## VGeAs (P4/nmm)
r²SCAN results
shortest Ge–Ge distance: 2.46 Å
nearest-neighbour V–As distance: 2.62 Å